Computed values

Formula  Space group  Case  Functional  Result
cobalt ferrite (CoFe<sub>2</sub>O<sub>4</sub>)  Fd-3m  (001) plane strained biaxially by -1%  PET-OMat-S (machine-learned potential)  ΔE vs. the undeformed cell 1.308 meV/atom; average in-plane normal stress (+ tensile, − compressive) -1.813 GPa
Ga1 In1 N4 Sc2  Pmm2  (001) plane strained biaxially by +1%  PET-OMAD-S (machine-learned potential)  ΔE vs. the undeformed cell 2.849 meV/atom; average in-plane normal stress (+ tensile, − compressive) 4.053 GPa
potassium bifluoride (KHF<sub>2</sub>)  I4/mcm  under uniaxial strain of -0.75% in the [100] direction  DFT (LDA)  ΔE vs. the undeformed cell 0.175 meV/atom; tension-positive uniaxial stress -0.357 GPa
Cs2TeI6  Fm-3m  +1.2% shear strain between [110] and [001]  PET-OMat-S (machine-learned potential)  ΔE vs. the undeformed cell 0.150 meV/atom; tangential stress 0.079 GPa
Co2Ag  I4/mmm  -2.4% biaxial strain in the (001) plane  MACE-MPA-0 (machine-learned potential)  ΔE vs. the undeformed cell 3.846 meV/atom; average in-plane normal stress (+ tensile, − compressive) -2.240 GPa
Ba2 O6 Sn1 Ti1  P4/mmm  +2% (100) biaxial strain, out-of-plane dimension fixed  rigid-ion Morse (force field)  ΔE vs. the undeformed cell 12.14 meV/atom; average in-plane normal stress (+ tensile, − compressive) 6.894 GPa
Zn5SSe3Te  Imm2  -1.6% biaxial strain in the (001) plane  PET-OMAD-S (machine-learned potential)  ΔE vs. the undeformed cell 2.896 meV/atom; average in-plane normal stress (+ tensile, − compressive) -1.283 GPa
Ag1 Ta1 W3  Cm  +2% strain along the [001] axis, no transverse cell relaxation  DFT-PBEsol  ΔE vs. the undeformed cell 8.429 meV/atom; tension-positive uniaxial stress 8.128 GPa
Nb2CN  R-3m  -1% biaxial strain in the (10-10) plane  PET-OMat-S (machine-learned potential)  ΔE vs. the undeformed cell 3.779 meV/atom; average in-plane normal stress (+ tensile, − compressive) -5.386 GPa
Bi1 O6 Pb2 Ta1  Amm2  (001) plane strained biaxially by -1.5%  DFT-PBEsol  ΔE vs. the undeformed cell 3.102 meV/atom; average in-plane normal stress (+ tensile, − compressive) -1.959 GPa
ordered Ga<sub>0.375</sub>Al<sub>0.625</sub>N  Cm  (001) plane strained biaxially by -1%  MACE-MPA-0 (machine-learned potential)  ΔE vs. the undeformed cell 2.461 meV/atom; average in-plane normal stress (+ tensile, − compressive) -3.596 GPa
yttrium niobate (YNbO<sub>4</sub>)  P2/c  (010) plane strained biaxially by -1.5%  PET-OMat-S+D3(BJ) (machine-learned potential)  ΔE vs. the undeformed cell 5.726 meV/atom; average in-plane normal stress (+ tensile, − compressive) -5.049 GPa